Relaxed structures from a DFT study of Bi on As's site at the As core of the Frank partial of vacancy type in GaAs (F-43m)

They can include metastable forms and reference structures, such as a clean host or a free molecule. Learned potentials proposed many of the starting structures, and made any amorphous part.

The host after the guest has left (308 As and 308 Ga atoms), relaxed in r2SCAN:
616
Lattice="21.3215 -21.2769 -1.8854 20.0624 21.2769 1.9412 0 0 16.0337" pbc="T T T"
Ga 26.284 -11.042 0.039
As 26.29 -8.585 0.037
Ga 21.698 -7.754 0.046
Ga 28.541 -7.627 0.022
As 33.066 -7.461 0.039
Ga 14.807 -7.374 0.044
Ga 7.875 -6.617 0.043
As 21.708 -5.308 0.04
As 28.516 -5.216 0.029
As 14.835 -4.939 0.024
Ga 24.009 -4.545 0.036
Ga 17.185 -4.339 0.041
As 7.922 -4.156 0.035
Ga 30.557 -3.889 0.041
Ga 3.355 -2.958 0.028
As 24.106 -2.11 0.031
As 17.259 -1.919 0.042
Ga 29.548 -1.703 0.041
Ga 19.571 -1.177 0.037
Ga 26.371 -1.228 0.021
Ga 12.538 -0.828 -0.019
As 3.488 -0.474 0.029
Ga 8.427 0.072 0.025
As 19.102 -18.344 0.094
Ga 21.489 -17.582 0.098
As 21.58 -15.118 0.076
Ga 23.936 -14.339 0.069
Ga 16.944 -14.096 0.076
As 23.966 -11.876 0.054
As 16.998 -11.629 0.064
Ga 19.344 -10.946 0.061
Ga 12.433 -10.391 0.068
As 19.377 -8.496 0.051
As 12.444 -7.939 0.073
Ga 35.271 -6.266 0.058
As 35.277 -3.74 0.054
Ga 10.275 -3.522 0.107
Ga 37.636 -2.855 0.059
As 37.706 -0.358 0.05
As 12.86 1.624 0.357
As 10.347 -1.2 0.88
Ga 9.423 7.594 1.812
As 14.095 7.663 1.941
As 9.516 10.044 1.887
Ga 11.679 11.33 1.924
As 22.839 -8.587 2.049
As 29.764 -8.181 2.05
Ga 25.148 -7.769 2.042
As 25.152 -5.317 2.038
Ga 20.608 -4.454 2.047
Ga 27.412 -4.393 2.029
As 31.89 -4.287 2.046
Ga 13.735 -4.078 2.034
As 4.487 -3.84 2.037
Ga 6.868 -3.152 2.025
As 20.69 -2.016 2.043
As 27.734 -1.961 2.031
As 13.793 -1.658 1.98
Ga 22.999 -1.249 2.039
As 7.029 -0.636 2.021
As 34.063 -0.311 2.043
Ga 4.731 0.31 2.042
Ga 31.875 0.993 2.031
As 23.001 1.179 2.044
Ga 25.308 1.955 2.034
As 4.926 2.815 2.024
As 32.157 3.476 2.023
Ga 7.32 3.612 2.031
Ga 34.542 4.033 2.026
As 25.31 4.362 2.028
Ga 27.655 4.934 2.023
Ga 20.867 5.312 2.037
As 7.33 6.192 1.959
As 34.651 6.52 2.012
As 27.73 7.367 2.008
As 20.86 7.749 2.001
Ga 30.108 7.874 2.01
Ga 23.174 8.49 2.002
Ga 16.348 8.589 1.976
As 30.127 10.33 1.999
As 23.196 10.931 1.987
As 16.308 11.027 1.96
Ga 25.536 11.618 1.993
Ga 18.617 11.868 1.972
As 25.571 14.062 1.984
As 18.637 14.322 1.961
Ga 20.979 15.106 1.969
As 21.042 17.564 1.961
As 22.667 -18.409 2.114
Ga 17.935 -17.49 2.097
As 25.111 -15.146 2.084
As 18.06 -15.01 2.081
Ga 20.42 -14.278 2.08
Ga 27.451 -14.286 2.063
As 20.476 -11.814 2.065
As 27.468 -11.788 2.057
As 13.547 -11.331 2.066
Ga 22.811 -11.045 2.059
Ga 15.897 -10.707 2.068
Ga 29.69 -10.649 2.051
As 15.92 -8.254 2.059
As 8.975 -7.559 2.052
Ga 18.268 -7.62 2.056
Ga 11.345 -7.009 2.085
Ga 31.893 -6.799 2.054
As 18.294 -5.182 2.052
As 11.361 -4.565 2.089
Ga 34.053 -2.942 2.053
Ga 16.157 -1.11 2.058
Ga 38.948 0.451 2.052
As 16.304 1.289 2.086
Ga 18.56 2.099 2.06
As 18.585 4.527 2.063
Ga 14.007 5.279 2.174
As 11.558 4.834 2.6
As 12.659 1.657 3.121
As 10.826 6.95 3.688
Ga 12.655 -0.682 3.933
Ga 14.986 2.133 3.936
Ga 12.901 8.3 3.925
As 12.891 10.723 3.937
As 19.964 20.876 3.946
Ga 28.514 -7.592 4.04
As 21.713 -5.31 4.049
As 28.5 -5.193 4.042
Ga 24.014 -4.547 4.044
As 7.907 -4.149 4.043
Ga 30.556 -3.888 4.048
Ga 3.338 -2.963 4.031
As 24.111 -2.112 4.044
Ga 29.549 -1.702 4.024
Ga 19.581 -1.168 4.05
Ga 26.375 -1.231 4.044
As 3.447 -0.478 4.022
Ga 1.128 0.394 4.012
As 30.538 0.496 4.041
Ga 35.356 0.511 4.038
As 26.408 1.15 4.046
Ga 21.876 2.022 4.05
As 8.489 2.599 4.043
As 35.615 3.045 4.034
Ga 3.735 3.654 4.013
As 28.741 4.12 4.047
Ga 31.128 4.483 4.041
As 31.214 6.942 4.019
Ga 33.578 7.487 4.019
As 24.279 7.627 4.008
As 17.446 7.783 3.997
Ga 26.619 8.284 3.992
Ga 19.745 8.591 4.005
As 26.647 10.715 3.99
As 19.751 11.036 3.983
Ga 29.021 11.263 4.001
Ga 15.133 11.776 3.963
Ga 22.079 11.799 3.989
As 15.147 14.25 3.951
As 22.117 14.252 3.977
Ga 24.47 14.969 3.986
Ga 17.466 15.129 3.962
As 17.499 17.597 3.953
Ga 19.869 18.399 3.959
As 19.1 -18.345 4.108
Ga 21.488 -17.583 4.118
As 21.575 -15.119 4.091
Ga 23.93 -14.341 4.088
Ga 16.943 -14.104 4.083
As 23.956 -11.876 4.069
As 16.999 -11.638 4.069
Ga 26.269 -11.04 4.059
Ga 19.345 -10.95 4.069
Ga 12.448 -10.405 4.07
As 26.279 -8.581 4.052
As 19.38 -8.5 4.059
As 12.465 -7.962 4.064
Ga 21.702 -7.756 4.054
As 33.075 -7.484 4.057
Ga 14.815 -7.349 4.068
Ga 7.869 -6.622 4.05
Ga 35.273 -6.271 4.068
As 14.842 -4.903 4.062
Ga 17.196 -4.326 4.063
As 35.277 -3.744 4.055
Ga 10.286 -3.642 4.126
Ga 37.634 -2.854 4.067
As 17.276 -1.907 4.066
As 37.702 -0.357 4.055
Ga 8.192 0.074 4.088
As 19.578 1.265 4.091
As 15.197 4.511 4.106
As 21.932 4.456 4.052
Ga 24.237 5.198 4.051
Ga 17.46 5.355 4.051
Ga 10.917 3.139 4.204
As 10.337 -1.199 4.7
Ga 28.621 1.829 4.801
As 7.352 6.136 5.925
Ga 9.588 7.269 5.87
As 13.99 7.513 5.95
As 9.614 9.834 5.87
As 27.486 -11.811 6.047
Ga 29.718 -10.686 5.977
As 29.774 -8.206 6.015
Ga 27.409 -4.384 6.048
Ga 13.721 -3.951 6.044
As 4.464 -3.851 6.039
Ga 6.836 -3.174 6.049
As 27.749 -1.956 6.047
As 13.802 -1.476 6.006
Ga 22.988 -1.261 6.05
Ga 16.17 -1.021 6.05
Ga 4.647 0.326 6.033
Ga 31.938 0.871 6.042
As 22.956 1.167 6.048
Ga 25.234 1.915 6.04
As 4.945 2.812 6.015
As 32.155 3.412 6.033
Ga 7.367 3.592 6.039
Ga 34.528 4.021 6.037
As 25.352 4.343 6.036
Ga 27.681 5.066 6.03
As 34.649 6.51 6.027
As 27.715 7.462 6.017
As 20.86 7.737 6.007
Ga 30.111 7.89 6.018
Ga 16.247 8.512 5.99
Ga 23.175 8.486 6.01
As 30.138 10.341 6.007
As 23.193 10.926 5.995
As 16.281 10.974 5.971
Ga 11.687 11.294 5.951
Ga 25.539 11.594 6
Ga 18.591 11.84 5.983
As 25.569 14.045 5.991
As 18.622 14.302 5.97
Ga 20.966 15.093 5.977
As 21.029 17.554 5.968
As 22.691 -18.41 6.123
Ga 17.932 -17.49 6.108
As 25.134 -15.152 6.086
As 18.056 -15.009 6.093
Ga 20.415 -14.276 6.092
Ga 27.491 -14.32 6.066
As 20.472 -11.812 6.078
As 13.543 -11.326 6.085
Ga 22.806 -11.042 6.072
Ga 15.898 -10.722 6.071
As 22.836 -8.584 6.062
As 15.927 -8.276 6.057
Ga 25.144 -7.762 6.054
As 8.977 -7.563 6.056
Ga 18.271 -7.629 6.065
Ga 11.363 -7.079 6.073
Ga 31.892 -6.798 6.052
As 25.15 -5.312 6.051
As 18.299 -5.195 6.061
As 11.402 -4.647 6.06
Ga 20.609 -4.462 6.054
As 31.891 -4.284 6.052
Ga 34.07 -2.958 6.061
As 20.681 -2.027 6.056
As 6.905 -0.646 6.057
As 34.127 -0.342 6.054
Ga 38.94 0.45 6.067
As 16.011 1.386 6.073
Ga 18.363 2.115 6.054
As 18.506 4.539 6.084
Ga 13.894 5.063 6.077
Ga 20.812 5.296 6.052
As 12.135 3.358 6.272
As 10.361 -1.182 7.273
Ga 28.622 1.83 7.273
Ga 8.303 0.15 7.946
As 10.782 6.705 7.902
Ga 28.535 -7.623 8.029
Ga 14.809 -7.369 8.045
As 28.513 -5.214 8.04
As 14.836 -4.931 8.018
As 7.915 -4.162 8.039
Ga 10.283 -3.609 7.966
Ga 3.347 -2.961 8.046
Ga 26.371 -1.227 8.042
Ga 12.658 -0.57 8.022
Ga 1.141 0.394 8.034
As 30.536 0.497 8.04
As 26.41 1.152 8.032
As 19.56 1.262 8.023
Ga 21.862 2.018 8.042
As 35.614 3.043 8.044
Ga 3.774 3.647 8.025
As 28.741 4.123 8.016
As 21.925 4.452 8.046
Ga 31.129 4.483 8.022
Ga 24.232 5.195 8.02
As 31.214 6.941 8.02
Ga 33.576 7.49 8.029
As 24.274 7.624 8.019
As 17.441 7.781 7.994
Ga 12.833 8.165 7.964
Ga 26.615 8.28 8.037
Ga 19.74 8.584 8
As 12.881 10.633 7.953
As 26.644 10.712 8.015
As 19.748 11.029 7.988
Ga 29.017 11.258 8.009
Ga 15.11 11.745 7.97
Ga 22.075 11.793 7.995
As 15.139 14.231 7.961
As 22.11 14.246 7.984
Ga 24.462 14.959 7.988
Ga 17.459 15.121 7.971
As 17.494 17.592 7.961
Ga 19.865 18.398 7.97
As 19.962 20.876 7.966
As 19.106 -18.345 8.113
Ga 21.495 -17.585 8.119
As 21.581 -15.12 8.094
Ga 23.937 -14.343 8.086
Ga 16.943 -14.097 8.095
As 23.965 -11.878 8.07
As 16.998 -11.631 8.083
Ga 26.282 -11.044 8.051
Ga 19.343 -10.947 8.081
Ga 12.433 -10.397 8.092
As 26.288 -8.586 8.051
As 19.377 -8.497 8.073
As 12.448 -7.945 8.099
Ga 21.698 -7.754 8.066
As 33.072 -7.48 8.06
Ga 7.872 -6.63 8.057
Ga 35.272 -6.274 8.078
As 21.709 -5.309 8.062
Ga 24.009 -4.545 8.055
Ga 17.184 -4.324 8.054
Ga 30.556 -3.889 8.054
As 35.278 -3.746 8.074
Ga 37.635 -2.857 8.079
As 24.107 -2.112 8.054
As 17.245 -1.903 8.055
Ga 29.55 -1.703 8.055
Ga 19.558 -1.171 8.057
As 3.466 -0.475 8.055
As 37.703 -0.359 8.077
Ga 35.357 0.511 8.069
As 8.576 2.762 8.065
Ga 17.365 5.354 8.087
Ga 14.937 2.134 8.195
Ga 10.789 4.089 8.218
As 15.074 4.535 8.153
As 12.58 1.769 8.91
Ga 9.501 7.504 9.808
As 9.549 9.977 9.897
Ga 11.69 11.304 9.945
Ga 29.687 -10.644 10.025
As 29.762 -8.179 10.046
Ga 27.411 -4.391 10.043
Ga 13.711 -4.106 10.021
As 4.495 -3.839 10.046
Ga 6.882 -3.168 10.043
As 27.735 -1.96 10.047
As 13.728 -1.704 9.961
Ga 16.091 -1.088 10.05
As 7.106 -0.658 9.996
Ga 4.787 0.306 10.025
As 23 1.177 10.042
Ga 25.308 1.953 10.043
As 4.988 2.81 10.042
As 32.157 3.476 10.042
Ga 34.541 4.032 10.047
As 25.308 4.36 10.041
Ga 27.653 4.932 10.039
Ga 20.823 5.306 10.046
As 7.366 6.169 9.969
As 34.65 6.519 10.038
As 27.729 7.365 10.024
As 14.093 7.642 9.977
As 20.846 7.744 10.017
Ga 30.108 7.872 10.025
Ga 23.163 8.484 10.019
Ga 16.337 8.577 10
As 30.127 10.328 10.016
As 23.19 10.926 10.004
As 16.307 11.017 9.981
Ga 25.532 11.612 10.008
Ga 18.613 11.863 9.99
As 25.566 14.058 9.995
As 18.634 14.317 9.978
Ga 20.976 15.102 9.987
As 21.037 17.561 9.977
As 22.689 -18.412 10.127
Ga 17.936 -17.491 10.114
As 25.118 -15.156 10.091
As 18.06 -15.01 10.098
Ga 20.421 -14.278 10.097
Ga 27.455 -14.295 10.059
As 20.476 -11.815 10.083
As 27.47 -11.794 10.06
As 13.541 -11.319 10.096
Ga 22.811 -11.046 10.074
Ga 15.893 -10.703 10.082
As 22.839 -8.588 10.067
As 15.913 -8.25 10.069
Ga 25.148 -7.769 10.056
As 8.963 -7.558 10.068
Ga 18.261 -7.616 10.073
Ga 11.315 -6.952 10.071
Ga 31.892 -6.798 10.061
As 25.152 -5.318 10.055
As 18.285 -5.178 10.066
As 11.314 -4.484 10.064
Ga 20.601 -4.453 10.063
As 31.889 -4.287 10.059
Ga 34.053 -2.942 10.069
As 20.677 -2.015 10.061
Ga 22.989 -1.25 10.057
As 34.061 -0.311 10.063
Ga 38.954 0.45 10.077
Ga 31.875 0.993 10.05
As 16.262 1.308 10.05
Ga 18.527 2.098 10.052
Ga 7.412 3.598 10.07
As 18.529 4.526 10.062
Ga 13.965 5.256 10.211
As 11.567 4.72 10.757
As 12.782 1.46 11.412
As 10.833 6.886 11.747
Ga 12.556 -0.878 11.949
Ga 28.514 -7.591 12.042
Ga 29.548 -1.701 12.038
As 3.527 -0.476 12.04
Ga 8.356 0.026 12.034
Ga 1.182 0.388 12.028
Ga 21.887 2.019 12.046
Ga 15.079 2.097 11.997
Ga 3.764 3.639 12.026
As 31.212 6.944 12.037
Ga 33.574 7.495 12.042
As 24.278 7.626 12.021
As 17.442 7.772 12.021
Ga 12.894 8.257 11.961
Ga 26.618 8.284 12.007
Ga 19.741 8.586 12.026
As 12.893 10.691 11.967
As 26.645 10.716 12.006
As 19.749 11.032 12.001
Ga 29.019 11.263 12.016
Ga 15.131 11.763 11.984
Ga 22.078 11.798 12.006
As 15.147 14.24 11.971
As 22.118 14.252 11.993
Ga 24.473 14.969 12.002
Ga 17.466 15.125 11.981
As 17.502 17.594 11.971
Ga 19.874 18.397 11.981
As 19.973 20.874 11.979
As 19.105 -18.345 12.121
Ga 21.494 -17.586 12.126
As 21.578 -15.122 12.103
Ga 23.933 -14.343 12.094
Ga 16.942 -14.1 12.099
As 23.958 -11.878 12.08
As 16.997 -11.632 12.085
Ga 26.27 -11.041 12.064
Ga 19.344 -10.948 12.085
Ga 12.431 -10.357 12.086
As 26.28 -8.582 12.063
As 19.377 -8.497 12.074
As 12.431 -7.897 12.081
Ga 21.7 -7.755 12.07
As 33.071 -7.474 12.068
Ga 14.8 -7.355 12.078
Ga 7.865 -6.616 12.071
Ga 35.273 -6.269 12.082
As 21.71 -5.31 12.064
As 28.501 -5.192 12.052
As 14.817 -4.919 12.065
Ga 24.012 -4.547 12.061
Ga 17.17 -4.325 12.069
As 7.907 -4.155 12.062
Ga 30.556 -3.885 12.059
As 35.278 -3.742 12.071
Ga 10.255 -3.521 12.129
Ga 3.365 -2.96 12.053
Ga 37.636 -2.854 12.084
As 24.108 -2.113 12.059
As 17.22 -1.904 12.066
Ga 19.543 -1.175 12.059
Ga 26.374 -1.233 12.06
As 37.704 -0.358 12.074
As 30.534 0.498 12.058
Ga 35.357 0.512 12.057
As 26.404 1.149 12.06
As 19.594 1.257 12.064
As 8.568 2.566 12.107
As 35.616 3.044 12.053
As 28.74 4.121 12.062
As 15.181 4.483 12.144
As 21.924 4.453 12.051
Ga 31.127 4.485 12.057
Ga 24.23 5.197 12.06
Ga 17.446 5.342 12.082
Ga 11.052 2.922 12.38
As 10.336 -1.197 12.777
Ga 28.616 1.831 12.817
Ga 9.509 7.351 13.828
As 7.33 6.142 13.933
As 9.584 9.886 13.866
Ga 29.697 -10.655 13.984
As 29.768 -8.184 14.027
As 13.751 -1.578 14.014
As 4.965 2.806 14.035
As 32.154 3.414 14.049
As 25.351 4.344 14.045
Ga 27.679 5.068 14.044
As 34.649 6.513 14.044
As 13.988 7.476 13.998
As 27.715 7.465 14.032
As 20.871 7.739 14.022
Ga 30.111 7.896 14.034
Ga 16.251 8.498 14.017
Ga 23.182 8.489 14.025
As 30.133 10.348 14.025
As 23.196 10.928 14.011
As 16.279 10.964 13.993
Ga 11.678 11.309 13.956
Ga 25.54 11.597 14.017
Ga 18.592 11.838 14.001
As 25.568 14.047 14.009
As 18.627 14.301 13.988
Ga 20.973 15.096 13.995
As 21.047 17.558 13.984
As 22.684 -18.41 14.134
Ga 17.934 -17.488 14.121
As 25.125 -15.151 14.098
As 18.058 -15.007 14.106
Ga 20.418 -14.276 14.104
Ga 27.475 -14.308 14.075
As 20.475 -11.812 14.091
As 27.478 -11.802 14.06
As 13.536 -11.31 14.089
Ga 22.809 -11.043 14.085
Ga 15.894 -10.716 14.089
As 22.838 -8.584 14.077
As 15.917 -8.27 14.075
Ga 25.147 -7.765 14.069
As 8.975 -7.554 14.077
Ga 18.263 -7.626 14.077
Ga 11.344 -6.987 14.112
Ga 31.889 -6.784 14.063
As 25.152 -5.314 14.067
As 18.287 -5.192 14.067
As 11.339 -4.547 14.121
Ga 20.601 -4.462 14.067
Ga 27.413 -4.39 14.064
As 31.888 -4.274 14.067
Ga 13.699 -4.023 14.073
As 4.493 -3.837 14.062
Ga 6.875 -3.147 14.073
Ga 34.069 -2.954 14.076
As 20.67 -2.027 14.06
As 27.751 -1.96 14.062
Ga 22.981 -1.259 14.059
Ga 16.122 -1.076 14.091
As 7.049 -0.635 14.071
As 34.124 -0.339 14.069
Ga 4.757 0.304 14.068
Ga 38.955 0.45 14.077
Ga 31.934 0.873 14.059
As 22.953 1.168 14.058
As 16.158 1.336 14.056
Ga 25.231 1.914 14.054
Ga 18.469 2.102 14.057
Ga 7.382 3.587 14.064
Ga 34.527 4.023 14.054
As 18.539 4.531 14.093
Ga 20.836 5.298 14.062
Ga 14.014 5.022 14.203
As 12.073 3.443 14.697
Ga 28.617 1.832 15.29
As 10.662 6.89 15.881
Ga 1.158 0.391 16.041
Ga 3.76 3.647 16.026
As 28.738 4.126 16.032
Ga 31.127 4.485 16.038
Ga 24.245 5.198 16.035
As 31.212 6.944 16.037
Ga 33.572 7.502 16.04
As 24.281 7.628 16.035
As 17.471 7.795 16.014
Ga 12.823 8.194 15.979
Ga 19.766 8.598 16.017
As 12.868 10.654 15.964
As 26.647 10.718 16.033
As 19.76 11.041 16.006
Ga 29.019 11.269 16.029
Ga 15.108 11.751 15.984
Ga 22.086 11.804 16.012
As 15.139 14.236 15.976
As 22.121 14.256 16.002
Ga 24.474 14.973 16.008
Ga 17.461 15.123 15.986
As 17.501 17.595 15.977
Ga 19.876 18.398 15.984
As 19.984 20.876 15.972
As 30.532 0.498 16.057
Ga 35.358 0.511 16.081
As 26.404 1.153 16.05
As 19.59 1.256 16.06
Ga 21.886 2.018 16.07
As 8.566 2.82 16.114
As 35.616 3.044 16.058
As 21.943 4.452 16.061
Ga 17.474 5.375 16.117
Ga 26.62 8.286 16.054
Ga 15.219 2.119 16.152
As 15.215 4.519 16.223
Ga 10.551 4.447 16.34
